Simulation summary

[r2SCAN+rVV10] NaMgSb (P4/nmm): hull distance = 0.0 meV atom⁻¹, E_coh = 2.56 eV per atom, density = 3.46 g/cm3, heat of formation with spin-orbit effects included = -0.644 eV per atom
[HSE06] baddeleyite (zirconium(IV) oxide), Mg on the Zr site neighboring Y on the Zr site (remark: the host may rearrange around Mg_Zr–Y_Zr(+2)): total magnetic moment in charge state +2 = 3 μB
[r2SCAN+rVV10 with HSE06 band edges] galena (lead monosulfide), Mo in an interstitial position (remark: further charges may be stable): number of unpaired spins in charge state +4 = 2, number of unpaired spins in charge state +3 = 3, number of unpaired spins in charge state +2 = 4
[HSE06] ABW-type LiZnPO4·H2O (110), outermost layer half a layer of Li2H4, subsurface O, from the bulk band edges: CBM depth below vacuum = 1.77 eV